First-principles data

Mg$_4$TiN$_4$ (P$\bar{1}$) by G₀W₀@r²SCAN → G0W0 onset of fast impact ionisation for electrons 6.9 eV, G0W0 onset energy for rapid impact ionization by hot holes 12.3 eV, G0W0 electron lifetime at 15 eV above the CBM 0.75 fs, calculated G0W0 band gap used for the impact ionization rates 3.06 eV
Cu$_2$Sc$_2$O$_5$ (Pna2$_1$) by HSE06 (remark: the magnetic order is undecided) → magnetization M 0.00 μ_B/atom
(112)-oriented Ba$_5$Pt$_2$Ga$_2$O$_5$ surface (P4/mmm) by r2SCAN → surface energy γ 0.64 J/m²
HgHfO$_3$ (R$\bar{3}$c) by r²SCANh → E$_{form}$ -2.38 eV/atom
Cd8SnSi3O16 (C222), wavelength: 365, thickness: 1000, diameter: 30, bias: 2, gap: HSE06, bands: semilocal by a photodiode's simulation (drift-diffusion, with HSE06's gap and AMSET on r²SCAN's bands) → PD bandwidth 0.40 GHz, QE at 365 nm 53 %, efficiency-bandwidth product 0.21 GHz, saturation current density J$_{sat}$ 158.6 A/cm²
Hf$_3$ZrNi$_4$ (Imm2) by r2SCAN → modulus of elasticity in shear 38 GPa, tensile modulus 106 GPa
AgInGe$_2$O$_6$ (C2/c) by an optimally tuned hybrid with spin-orbit coupling → calculated electronic band gap 4.82 eV
(100)-oriented Ba$_2$CuGaS$_4$ surface (I$\bar{4}$) by r2SCAN → surface energy γ 0.40 J/m²
ZnAl2SnAs4 (I-42m) by HSE06 → magnetization M 0.00 μ_B/atom
InGa$_3$Sb$_3$As (P6$_3$mc) by HSE06 → E$_{form}$ -0.24 eV/atom
Ag10GaAl5F28 (P4/m) by r²SCAN+rVV10 → calculated density 5.55 g cm⁻³, signed distance to the hull of all other phases (positive above) 7 meV per atom, cohesive energy 4.37 eV/atom
NdSc$_7$Hf$_8$N$_{16}$ (R$\bar{3}$m), compare: mixture by LDA against the same mixture relaxed again → formation energy with respect to competing phases (LDA) 32 meV per atom